rhombohedral ordered BeCdS1.5Te0.5 (space group #160) | HISS | effective mass of electrons: 0.26 mₑ
tetragonal GaHg2CuTe4 (space group #121) | HSEsol | effective mass of electrons: 0.05 mₑ
orthorhombic AlInBSb3 (space group #31) | HSE06 | effective mass of electrons: 0.32 mₑ
orthorhombic InB4N5 (space group #44) | OFR2 | effective mass of electrons: 0.51 mₑ
orthorhombic Al2GaAs3 (space group #21) | r²SCAN (remark: doubtful) | effective mass of electrons: 0.18 mₑ
monoclinic barium metatantalate (space group #12) | GGA-PBEsol | effective mass of electrons: 1.05 mₑ
monoclinic GePtS3Se (space group #12) | GGA-PBEsol | effective mass of electrons: 0.35 mₑ
Y3BiS4Se2 (space group Pm) | HSE06+D3(BJ) | effective mass of electrons: 0.65 mₑ
orthorhombic Ga3In2BAs6 (space group #25) | r²SCAN | effective mass of electrons: 0.05 mₑ
cubic BeCaGe (space group #216) | r²SCAN | effective mass of electrons: 0.39 mₑ
rhombohedral Y2MgSiO6 (space group #148) | GGA-PBEsol | effective mass of electrons: 1.41 mₑ
trigonal ordered Na0.5K0.5Se0.5S0.5 (space group #156) | r²SCAN | effective mass of electrons: 0.29 mₑ
CaHgF4 (space group P4/mmm), 1 + 1 superlattice | GGA-PBEsol | effective mass of electrons: 0.48 mₑ
cubic SnFeMnTa (space group #216) | optPBE-vdW (remark: doubtful: the gap is so narrow that the bands may be inverted) | effective mass of electrons: 1.96 mₑ
trigonal Ag2BaTe2 (space group #164) | r²SCAN | effective mass of electrons: 0.14 mₑ
tetragonal Mg5O2Te3 (space group #119) | r²SCAN+D4 | effective mass of electrons: 0.25 mₑ
orthorhombic AuLaPbSeTe2 (space group #63) | GGA-PBEsol | effective mass of electrons: 0.19 mₑ
hexagonal Al2AuCuO4 (space group #187), m/n superlattice, m = 1, n = 1 | mBJ | effective mass of electrons: 0.85 mₑ
orthorhombic aluminum niobate (space group #65) | GGA-PBEsol | effective mass of electrons: 0.84 mₑ
LiAgAl2Te4 (space group I-42m) | r²SCAN (remark: doubtful) | effective mass of electrons: 0.20 mₑ
GeIBr2 (space group C2/m) | MS1 (remark: doubtful) | effective mass of electrons: 1.21 mₑ
trigonal ordered Sr0.5Ca0.5AgP (space group #164) | TASK (remark: doubtful) | effective mass of electrons: 0.40 mₑ
monoclinic AlAgSeS (space group #9) | r²SCAN | effective mass of electrons: 0.20 mₑ
InAl2B2N5 (space group Imm2) | SCAN (remark: doubtful) | effective mass of electrons: 0.47 mₑ
Pb2BiNbO6 (space group C2/m) | LDA | effective mass of electrons: 0.43 mₑ
MgCdZnSe2S (space group P1) | r²SCAN | effective mass of electrons: 0.17 mₑ
monoclinic ordered Y2Se0.5S1.5Te (space group #5) | GGA-PBEsol (remark: doubtful) | effective mass of electrons: 0.37 mₑ
trigonal ordered Ba0.5Sr0.5CaOSe (space group #156) | TASK | effective mass of electrons: 0.44 mₑ
hexagonal LaKO2 (space group #194) | r²SCAN | effective mass of electrons: 0.99 mₑ
monoclinic ZrLi2KCsTe4 (space group #3) | GGA-PBEsol (remark: doubtful) | effective mass of electrons: 1.04 mₑ
hexagonal ordered Na0.5Li0.5O (space group #187) | r²SCAN | effective mass of electrons: 0.64 mₑ
KIrSe2 (space group R3m) | r²SCAN | effective mass of electrons: 0.36 mₑ